DFT results

Compound & System & Functional & Remark & a_iso(⁹¹Zr) [MHz] \\
\hline
m-zirconium(IV) oxide & nitrogen-nitrogen pair (N_O–N_O), charge -1, spin 1/2, on the O site with 4 Zr at a mean 2.21 Å and the O site with 4 Zr at a mean 2.21 Å, about Ci symmetry, nucleus: Zr with 6 O at 2.05 to 2.30 Å and 1 N at 2.18 Å, 2.18 Å from the atom with the most spin, mean of 2 alike & DD-PBE0 on HSE06 geometries & this charge is never the stable one; the isotropic part is numerically unsure by about 3 MHz; the isotropic part lacks core polarization & -11.0 \\